| Crystal | Space group | Case | Method | Remark | Result |
|---|---|---|---|---|---|
| AlAsIn₂Sb₂(010) surface | Imm2 | 19.8 Å film | r2SCAN+D3(BJ) | doubtful: it includes the strain energy of another functional's geometry | surface energy 0.58 J/m2 |
| CuLiO₂ | C2/m | - | PBE0 | - | calculated band gap 2.93 eV |
| Cd6TeSSe4 | Cm | - | r²SCAN | - | energy of formation -0.72 eV/atom |
| ordered Mg₀.₅Cd₀.₅O | P4/mmm | - | MACE-MPA-0 (machine-learned potential) | - | elastic Debye temperature 479.2 K |